At the DFT-PBEsol level, SrMg$_5$Sb$_4$ (space group P$\bar{3}$m1) shows a single-crystal elastic constant C13 of 23.33 GPa, a single-crystal elastic constant C33 of 73.99 GPa, a single-crystal elastic constant C44 of 19.45 GPa, a Hill-averaged Poisson ratio of 0.292, a longitudinal wave velocity of the polycrystalline aggregate of 4.117 km/s and an isotropic aggregate V$_S$ of 2.232 km/s.

At the r²SCAN+rVV10 level, Co$_3$In$_2$Ge$_2$ (space group Immm) shows a near-Fermi-level density of states (DOS, window half-width ≈ 0.2 eV) of 0.537 states/eV per atom.

According to DFT (r2SCAN), pyrite-type GeN$_2$ (space group Pa$\bar{3}$) (external pressure of 20 GPa) has a lowest optical-branch frequency at the BZ center (negative for an imaginary mode) of 240.1 cm⁻¹, a ⟨ε$_∞$⟩ of 6.218, a long-wavelength refractive index n$_∞$ averaged over polarisation directions of 2.494 and a birefringence (n$_e$ − n$_o$) of 0.000.

At the DFT (r2SCAN) level, FrLiZnTeSe (space group C222$_1$) (remark: without LO-TO splitting) shows a highest optical phonon frequency at Γ of 366 cm⁻¹.

At the HSEsol level, wurtzite BeS (space group P63mc) (at 3 GPa) shows a lowest optical-branch frequency at the BZ center (negative for an imaginary mode) of 161.7 cm⁻¹.

At the DFT-PBEsol level, Hf$_3$Nb$_3$Pd$_2$ (space group Immm) (remark: doubtful: the cell and its end members may not have kept one structure) shows a mixing enthalpy with respect to Cmmm Nb$_3$Pd and Cmmm Hf$_3$Pd of 52.57 meV per atom.

According to DFT (LDA), ordered Mo$_{1.5}$W$_{0.5}$IrNi (space group Fmm2) has a near-Fermi-level density of states (DOS, window half-width ≈ 0.4 eV) of 0.762 states/eV per atom.

According to DFT-PBEsol, Sr$_2$TiRuO$_6$ (space group I4/m) (external pressure of 5 GPa) has a lowest optical-branch frequency at the BZ center (negative for an imaginary mode) of 32.88 cm⁻¹.

According to hybrid DFT (HSE06), Pb$_3$Hg$_2$Se$_3$Te$_2$ (space group Cm) (remark: doubtful: it relaxed to a cell whose proportions differ from the given one's by over 8%) has a V/N of 31 Å³ per atom.

According to PET-OMAD-S (machine-learned potential), NbP$_2$ (space group C2/m) (remark: without LO-TO splitting) has a highest optical phonon frequency at Γ of 397 cm⁻¹.

According to hybrid DFT (HSE06), Rh2O3(II)-type Ga$_2$O$_3$ (under uniaxial strain of +2% in the [001] direction) has a lowest optical-branch frequency at the BZ center (negative for an imaginary mode) of 136.0 cm⁻¹.

According to hybrid DFT (HSE06), SnSi7 (space group P3m1) (+2.4% biaxial strain in the (0001) plane) has a computed minimum direct band gap of 0.331 eV.

At the SevenNet-0 (machine-learned potential) level, TiTaCo$_2$Ge$_2$ (space group P4mm) (remark: doubtful: it relaxed to a cell whose proportions differ from the given one's by over 8%) shows a V/N of 14 Å³ per atom.

According to BLYP+D3(BJ), SrCaNBr (space group R3m) has a CBM effective mass of 0.59 mₑ.

At the PET-MAD-S 1.6 (machine-learned potential) level, MgPd5 (space group Cmmm) (+2.4% biaxial strain in the (001) plane) (remark: without LO-TO splitting) shows a highest optical phonon frequency at Γ of 262 cm⁻¹.

At the DFT (LDA) level, ScInSb$_2$Se$_2$Te$_4$ (space group Pm) (remark: doubtful: it includes the strain energy of another functional's geometry) shows an E$_f$ of -0.5 eV atom⁻¹.

At the PET-MAD-S 1.6+D3(BJ) (machine-learned potential) level, KGaGe (space group P6$_3$/mmc) shows an E$_f$ of -0.3 eV atom⁻¹.

According to DFT-PBEsol, TiNbRu$_2$ (space group Fm$\bar{3}$m) has an average v$_F$ of 3.173 10⁵ m/s, a modulus of rigidity (Hill average) of 73.79 GPa, an E$_{Hill}$ of 201.2 GPa, a single-crystal elastic constant C11 of 324.7 GPa, a single-crystal elastic constant C12 of 205.9 GPa and a single-crystal elastic constant C44 of 85.33 GPa.

At the rigid-ion Morse (force field) level, Ba2Sc2O5 (space group P4/mmm) (at 3 GPa) shows a V/N of 16 Å³ per atom.

At the MS1 level, MnBeZn2O4 (space group I-42m) shows a net magnetic moment μ of 0.6 μB per atom.

At the MACE-MPA-0 (machine-learned potential) level, BaNbAuAs$_2$ (space group I$\bar{4}$m2) shows a modulus of rigidity (Hill average) of 21.23 GPa, an E$_{Hill}$ of 56.95 GPa, a single-crystal elastic constant C11 of 104.5 GPa, a single-crystal elastic constant C12 of 54.96 GPa, a single-crystal elastic constant C13 of 37.63 GPa and a single-crystal elastic constant C33 of 79.82 GPa.

According to TASK, AgCuF$_6$ (space group R$\bar{3}$) ((11$\bar{2}$0)-plane biaxial strain: +2.4%) has a maximum spin magnetic moment on a single atom of 0.908 Bohr magnetons.

At the DFT (r2SCAN) level, CsInBr2 (space group R-3m) (+1.5% biaxial strain in the (0001) plane) (remark: without LO-TO splitting) shows a highest optical phonon frequency at Γ of 84 cm⁻¹.

According to DFT-PBEsol, SrMn$_2$Cl$_6$ (space group P$\bar{3}$1m) has a harmonic average of the effective mass of holes over crystal directions of 2.037 mₑ, a modulus of rigidity (Hill average) of 13.28 GPa, an E$_{Hill}$ of 35.55 GPa, a single-crystal elastic constant C11 of 60.19 GPa, a single-crystal elastic constant C12 of 31.95 GPa and a single-crystal elastic constant C13 of 27.59 GPa.